Computed values

Task: estimate the transition-state theory on HSE06-D3(BJ)//r2SCAN+rVV10 result for the reaction Ru(tmm)(CO)3 → Ru(tmm)(CO)2* + CO (Ru(tmm)(CO)3 = tricarbonyl(trimethylenemethane)ruthenium) at a full inhibitor layer of (dimethylamino)trimethylsilane (bound by SiMe3(NMe2) + H* → SiC3H9* + C2H7N; 2.8 per nm²) on amorphous SiO2 with 4.1 OH per nm² (1.45 nm² cell, gas at 10 Pa) (remark: not checked against measurements; from a constrained structure, not a true saddle; one patch of a glass that a learned potential made; the final products' energy is unknown; the slab has a lower form; with estimated vibrations).
Answer: common logarithm of the net per-site reaction rate in s⁻¹ at 150 °C, competition from other reactions ignored -36.6, common logarithm of the net per-site reaction rate in s⁻¹ at 250 °C, competition from other reactions ignored -29.9 and common logarithm of the net per-site reaction rate in s⁻¹ at 350 °C, competition from other reactions ignored -25.4